DFT results

restructured model of amorphous Si3N4 containing NH2 and NH, one impact of a neutral 5 eV Cl atom, incident along the normal, aimed at a point 0.1 Å from the highest Si atom, on a line that passes 0.60 Å from H 0.7 Å above the top and 0.66 Å from N at the top, slab at 0 K, at the moment of the greatest force on the projectile / r²SCAN+rVV10 on r²SCAN geometries (remark: not checked against measurements; one trajectory, not a mean; a learned potential made the glass) / E_pot − E_pot(slab at rest, projectile at ∞): 2.65 eV